(-111)-oriented monoclinic HfO2 after surface hydroxylation (2.3 × 10¹⁴ terminal and 2.3 × 10¹⁴ bridging OH groups/cm²), surface Hf atom (bonded to 5 O; 1.6 Å below the adsorbate-free surface's top heavy atom) beside the adsorbed product of the step O-H* + (O)2Hf(NEtMe)2* → (O)3Hf(NEtMe)* + HNEtMe (earlier: Hf(NEtMe)4 binds at O-H and loses NEtMe as HNEtMe, then the grafted group loses NEtMe as HNEtMe to another O-H), areal coverage of 0.76 per square nanometer / r²SCAN ΔSCF on r²SCAN+rVV10 geometries (remark: its lab check passed, but had no case like this; its calibration, in a metal, may not carry over; the product may have lower forms; less sure for a transition metal in a compound) / binding energy E_b of the hafnium 4f7/2 level with respect to the vacuum level of the surface without adsorbates (calibrated to one measured line) 21.34 eV